Computed values

gas-phase dissociative ionization e⁻ + GeMe2Et → GeMeEt⁺ + CH3 + 2 e⁻ by CCSD(T)//ωB97X-D3(BJ) (remark: not checked against measurements) → thermodynamic threshold energy at 0 K 9.88 eV
SrTiO3 in its perovskite form, (110) film clamped to the lattice of SrIrO3, space group Cc, pseudocubic axes a ≤ b, single domain at 0 K and fixed strain by r2SCAN+rVV10 with PBEsol's Born charges and ε∞ (remark: this method missed its lab check; seems to include a switch that may be irreversible; the cell is polar, so this may be a frozen ferroelectric's response; its symmetry isn't settled; omits the quantum motion that keeps real SrTiO3 non-polar) → out-of-plane differential permittivity averaged over fields from −1 to +1 MV/cm 265, induced OOP polarization at 1 MV/cm (dielectrically stiffer sense) 14.56 μC/cm², electrostatic energy density stored at 1 MV/cm in the dielectrically stiffer direction along the film normal 5.40 J/cm³
amorphous SiO2 after drying, with exposed, strained Si and a free OH coverage of 1.4 per nm², reaction HfCl4 → HfCl3* + Cl*, 1.45 nm² supercell by r2SCAN+rVV10 (remark: one patch of a glass that a learned potential made; other bonds change too; the slab has a lower form) → interatomic distance across the newly formed Cl–Si bond in the relaxed product 2.02 Å
bare monoclinic HfO2(001), etch step *HfF3 + HF(g) → *HfF3-F + H (on 1 OH) (HF splitting its H-F bond; once the site has reacted with 3 HF), 1.06 nm² cell by rev-vdW-DF2//r2SCAN+rVV10 (remark: not checked against measurements; the surface is metastable, as it has a lower form) → binding energy of the reactant on the surface before reaction (negative if bound) -0.61 eV, E(product) − E(separated reactants) -1.19 eV
free pair of neutral cesium atoms, lowest-energy state found, with respect to the isolated atoms by scalar-relativistic MP2 (remark: not checked against measurements) → interaction energy ΔE_int at 0.9 Å 549.7 eV, interaction energy ΔE_int at 1 Å 370.0 eV, interaction energy ΔE_int at 1.1 Å 258.1 eV, interaction energy ΔE_int at 1.2 Å 185.4 eV, interaction energy ΔE_int at 1.3 Å 135.8 eV, interaction energy ΔE_int at 1.4 Å 100.7 eV
pristine W(110), Mo(CO)6 adsorbed on a full inhibitor layer of bis(dimethylamino)dimethylsilane (bound by SiMe2(NMe2)2 → SiC4H12N* + C2H6N*; 1.3 per nm²), less one molecule per cell,, 1.48 nm² supercell by transition-state theory on rev-vdW-DF2//r2SCAN+rVV10 (remark: not checked against measurements; the adsorbed molecule has taken so much charge that it has all but reacted; with estimated vibrations) → activation energy for molecular desorption from the Arrhenius equation at 250 °C 4.58 eV, log10(k_des/s⁻¹) for molecular desorption at 150 °C -35.0, log10(k_des/s⁻¹) for molecular desorption at 250 °C -24.6, log10(k_des/s⁻¹) for molecular desorption at 350 °C -17.5
Si2Cl6* → 2 SiCl3* on Si-terminated NbSi2(10-12) by harmonic transition-state theory on RPBE//rev-vdW-DF2 (remark: the path may rise further; only an estimate, as no saddle converged) → log10 of the site-normalized backward rate constant in s⁻¹ at unit coverages, 300 °C 1.0, log10 of the reactive sticking coefficient at 300 °C -14.8
a 3-atom Ir cluster on bare β-Mo2N(001), unreacted with the surface by RPBE (remark: the same calculation in r2SCAN+rVV10 missed its lab check; rests on an intact structure that is metastable against reacting with the surface) → energy of the heaped or upright form less the flat-lying form -0.41 eV
H-elimination step cyclo[C(CHCH)CHCHCHCH]* → cyclo[C(CHC)CHCHCHCH]* + H* on an Mo(110) slab by rev-vdW-DF2 (remark: not checked against measurements) → surface reaction energy ΔE, each adsorbate in its own cell -0.25 eV
interstitial Cu at the Σ5 (001) twist grain boundary in diamond-cubic Si, charge state 0, one solute atom per 1.48 nm² by DD-PBE0 (remark: not checked against measurements; its electronic state is unsure) → solute binding energy at the most stable site relative to an interstitial site in bulk Si, negative if bound -0.56 eV
a-Si2N2O, one He atom, lowest-energy site in one cell, centered 3.08 Å from the nearest atom of the pristine glass, shortest contact He–O 3.08 Å by rev-vdW-DF2 on r2SCAN+rVV10 geometries (remark: not checked against measurements; a learned potential made the glass) → energy of solution from the gas phase (negative if energetically favourable) -0.07 eV
Ru(0001)/β-Si3N4(0001) CSL heterointerface containing H, site of lowest segregation energy, one solute atom per 1.58 nm², near-coincidence match of 25:3 surface cells, in-plane rotation 30°, misfit accommodated by straining Si3N4 2.6% and 2.6% by DFT-r2SCAN (remark: an idealized interface, with no sites tried inside the Si3N4) → distance between the hydrogen solute and its closest ruthenium neighbor 1.83 Å, distance between the hydrogen solute and its closest nitrogen neighbor 2.47 Å, atoms-in-molecules (AIM) charge of the H solute atom -0.24 e, hydrogen solute atomic volume from Voronoi analysis 11.2 Å^3
thermal ALD of MoSi2 on Si-terminated tetragonal MoSi2(112) from MoCl4, then Si3H8, doses: 10 Pa for 2 s then 100 Pa for 10 s, with 5 s purges by a mean-field microkinetic model on optB88-vdW//rev-vdW-DF2 (worse than guessing on published processes) (remark: this model missed its lab check; some by-products' volatility is assumed; saturation is unsure, as dense layers rebuild the surface; self-limited growth; the amount may depend on the film's assumed reach) → net Mo GPC at 300 °C 8.5 atoms/nm², net Si GPC at 300 °C 17 atoms/nm², net Mo GPC at 400 °C 9.6 atoms/nm², net Si GPC at 400 °C 19 atoms/nm²
bare Ru(0001) surface, C atom (bonded to H and 2 C, and to Ru of the surface; one of 4 alike) of intact adsorbed MgCp2, surface coverage 0.99 nm⁻² by r2SCAN on r2SCAN+rVV10 geometries (remark: partly dissociated, with a bond stretched by over 18%) → Bader charge on C in the ground state -0.14 e, QTAIM charge of C in the presence of the core hole, including the hole's charge -1.25 e, number of electrons gained by the adsorbate on core-hole formation from Bader analysis, which overestimates the charge transfer 0.77, range of initial-state C 1s core-level shifts among like atoms (max − min) 0.29 eV
ordered In0.75Al0.25As (P-43m), Ta in an interstitial position, ordered phase of the alloy by r2SCAN+rVV10 (remark: this charge state isn't settled) → Ta–As nearest-neighbour bond length for charge +2 2.59 Å
gaseous NiF, name: nickel monofluoride by B2GP-PLYP-D3(BJ)//ωB97X-D3(BJ) (remark: not checked against measurements; not a one-electron transition, so may not be a spectrum's first strong band) → EA_vert 0.75 eV
wurtzite GaN with Sc on 45.8% of the cation sites, stress-free, one quasi-random Ga26Sc22N48 cell by DFT-HSE06 (remark: not checked against measurements) → kt² 15.6 %
elementary step CH3CH(CH3)NCHCHNC(CH)CH3* → CH3CH(CH3)NCCHNC(CH)CH3* + H* at the Al/Co-terminated (110) surface of CoAl by RPBE//rev-vdW-DF2 (remark: the program warned about an electronic state) → activation barrier relative to the adsorbed reactant 0.73 eV
formation of the Si(O)H⁺/Br⁻ ion pair (cation rearranged) in electron collisions with free Si(O)HBr molecules by ωB97M-V//ωB97X-D3(BJ) (remark: not checked against measurements) → thermodynamic threshold energy at 0 K 6.47 eV
a-InGaZnO4 at a low density of 4.75 g/cm³, Ga atom (neighbours O at 1.82, 1.84, 1.86 and 1.86 Å; nearest metal In at 2.95 Å; 3.3 Å from the defect) at an O vacancy holding one H (charge 0; as H on metal; the missing O was bonded to 2 In and 1 Ga; nearest metals Ga at 1.6 Å, In at 2.3 Å, In at 3.2 Å, Ga at 3.3 Å and In at 3.6 Å) by LAK on r2SCAN geometries (remark: a learned potential made the glass; this form is never the stable one in HSE06) → N_s↑ − N_s↓ in the atom's PAW sphere 0.004 electrons, p-orbital spin population in the atom's PAW sphere 0.006 electrons, net spin of d character in the atom's projector augmented-wave sphere 0.002 electrons
gas-phase reaction Zn(C2H5)F → ZnF + C2H5 by a collision-limit estimate on PBE0-D3(BJ) with Lindemann falloff (remark: not checked against measurements) → decadic logarithm of the maximum rate coefficient in s⁻¹ at 300 °C in 100 Pa of N2 -7.8
gas-phase ion-pair formation e⁻ + ScH(vinyl)2 → ScH(vinyl)⁺ + C2H3⁻ + e⁻ by ωB97M-V//ωB97X-D3(BJ) (remark: not checked against measurements) → thermodynamic threshold energy at 0 K 8.92 eV
a free-standing (101) film of 5 cation layers cut from tetragonal (P42/nmc) Hf0.5Zr0.5O2, indexed on a 3.6 × 3.6 × 5.2 Å cell, Hf and Zr in alternate planes, with 1 H2O taken up on each face per 45 Å² cell by r2SCAN+rVV10 (remark: the same calculation in HSE06 missed its lab check; sensitive to the arrangement of H; the k-mesh can miss a band edge) → ionisation potential from the bulk valence band maximum at the higher-vacuum-level face 7.25 eV, ionization energy from the bulk VBM at the surface with the lower vacuum level 7.21 eV
the aqueous cleavage of the Si-N bond of Si(NH2)2F-NHSiH3 (a cluster model of silicon nitride) by HF, 1 further explicit water, etchant at 1 mol/L, an alternative to the lowest path found, associative path by PBE0-D3(BJ)/SMD//B3LYP-D4 (remark: this method missed its lab check; ωB97M-V's Si-N barriers are far below those from measured etch rates) → free energy of activation ΔG_act (25 °C, max. rise from reactants or any prior minimum) 87.9 kJ/mol